Simulation summary

r2SCAN+rVV10 predicts that the reaction [C4H9S]* + MoCl5 → Cl* + [C4H9S]MoCl4* at a full inhibitor layer of butanethiol (bound by BuSH → C4H9S* + ½ H2; 5.9 per nm²), less one molecule per cell, on Mo (110), bare (slab cell with a surface area of 1.54 nm²) has a Bader charge of the reacting S atom at the transition state of -0.62 e and a Bader charge of the reacting Cl atom at the transition state of -0.64 e.

r2SCAN+rVV10 gives the reaction [C4H9S]* + Hf(MeCp)2Me2 → Me* + [C4H9S]Hf(MeCp)2Me (Hf(MeCp)2Me2 = dimethylbis(methylcyclopentadienyl)hafnium) at a full inhibitor layer of butanethiol (bound by BuSH + OH* → C4H9S* + H2O; 3.3 per nm²) on amorphous HfO2 with 6.7 OH per nm² (1.19 nm² cell) (remark: an unconfirmed saddle; one patch of a glass that a learned potential made) a Bader charge of the reacting S atom at the transition state of -0.65 e and a Bader charge of the reacting C atom at the transition state of -0.54 e.